Computed values

- Hf3V2Se10 in P-3m1, -3% biaxial strain in the (0001) plane: PBE+D3(BJ) cell volume per atom 21.1 Å³ per atom
- MnPd2Co2 in R3m, no. 160: PBEsol E_form 0.11 eV atom⁻¹
- AlInZn3O6 in R3m, no. 160: PBE unit cell dimension a 3.295 angstrom, cell length c 41.89 angstrom, density 5.489 g/cm^3, ⟨dNN⟩ 1.977 angstrom, shortest bond length from O to its first coordination sphere 1.895 angstrom, first-shell O bond distance (max.) 2.207 angstrom
- MoSi4C5 in P3m1, no. 156, +2.4% axial strain in the [11-20] direction: PBEsol unit cell dimension a 3.097 angstrom, cell length c 13.05 angstrom, density 4.051 g/cm^3, ⟨dNN⟩ 1.902 angstrom, shortest bond length from C to its first coordination sphere 1.887 angstrom, first-shell C bond distance (max.) 2.088 angstrom
- Hf2BiNaO6 in R3, no. 146, at 4 gigapascals: LDA unit cell dimension a 5.583 angstrom, cell length c 13.88 angstrom, density 9.109 g/cm^3, ⟨dNN⟩ 2.080 angstrom, average of the 6 shortest interatomic distances from the Hf site 2.053 angstrom
- Ti2PtNiGe2 in P-4m2: SevenNet-l3i5+D3(BJ) (machine-learned potential) B0 171 GPa
- arsenic(III) iodide in R-3, no. 148, at 1.5 gigapascals: PBE0 calculated Eg (direct) 3.239 eV
- BaYCu2O5 in P4/mmm, -1.5% biaxial strain in the (001) plane: PBE mean density of states in a window of roughly ±0.2 eV centred on EF 0.502 states/eV per atom, average in-plane stress (tensile positive) -4.910 GPa